Simulation summary

## strontium gold aluminum germanide Sr2Au3AlGe4 (P-4m2)
DFT-r2SCAN results
formation energy: -0.5 eV/atom

## palladium platinum bismuth telluride PdPt2BiTe (P21/m)
PET-OMat-S (machine-learned potential) results
remark: doubtful: it relaxed to a cell whose proportions differ from the given one's by over 8%
formation energy: -0.2 eV/atom

## magnesium cadmium mercury sulfide MgCdHgS3 (C2221)
DFT-r2SCAN results
formation energy: -0.9 eV/atom

## Ag2InBS4 (I-4)
DFT-r2SCAN results
formation energy: -0.5 eV/atom

## barium molybdenum oxide BaMo2O4 (Imma)
DFT-PBEsol results
formation energy: -1.8 eV/atom

## SrTiP2O8 (P-3m1)
DFT-HSE06 results
formation energy: -2.9 eV/atom

## barium niobium iridium oxide Ba2NbIrO6 (Fm-3m)
DFT-PBEsol results
formation energy: -2.5 eV/atom

## CdHg4Se3STe (C2221)
vdW-DF3-opt1 results
remark: doubtful: it includes the strain energy of another functional's geometry
formation energy: -0.2 eV/atom

## CuAuSn6 intermetallic (R-3)
rSCAN results
remark: doubtful: it includes the strain energy of another functional's geometry
formation energy: 0.1 eV/atom

## IrSi2 (Fm-3m)
BEEF-vdW results
formation energy: -0.4 eV/atom

## Zn2Sn4Se5Te (P3m1)
WC results
remark: doubtful: it includes the strain energy of another functional's geometry
formation energy: -0.4 eV/atom

## BaZnPbGa2 intermetallic (Imm2)
DFT-r2SCAN results
formation energy: -0.4 eV/atom

## silver aluminum sulfide Ag3AlS4 (I-42m)
MACE-MPA-0 (machine-learned potential) results
formation energy: -0.3 eV/atom

## Pd2Sn3Pb intermetallic (Pn-3m)
DFT (LDA) results
remark: doubtful: it includes the strain energy of another functional's geometry
formation energy: -0.3 eV/atom

## niobium manganese antimonide NbMnSb (P4/nmm)
MACE-MPA-0 (machine-learned potential) results
formation energy: -0.1 eV/atom

## magnesium manganese iron nitride MgMnFe2N (P4/mmm)
OFR2 results
remark: doubtful: it includes the strain energy of another functional's geometry
formation energy: -0.1 eV/atom

## Ti2PtAl3 intermetallic (R-3m)
DFT-r2SCAN results
formation energy: -0.7 eV/atom

## TaNb2W4Cu intermetallic (R-3m)
MACE-MPA-0 (machine-learned potential) results
formation energy: 0.1 eV/atom

## AgCu2In5 (Cm)
rev-vdW-DF2 results
remark: doubtful: it includes the strain energy of another functional's geometry
formation energy: 0.1 eV/atom

## Ba2PbGeO6 (P4/mmm)
optB86b-vdW results
formation energy: -2.1 eV/atom

## tin vanadium molybdenum sulfide Sn2VMo2S10 (P-3m1)
DFT (LDA) results
remark: doubtful: it includes the strain energy of another functional's geometry
formation energy: -0.6 eV/atom

## strontium tungsten nickel arsenide SrWNiAs2 (I-4m2)
DFT (LDA) results
formation energy: -0.5 eV/atom

## TaSn2PtS8 (P2/m)
rev-vdW-DF2 results
formation energy: -0.6 eV/atom

## ScPd6Pb2 intermetallic (P-62m)
DFT-HSE06 results
formation energy: -0.6 eV/atom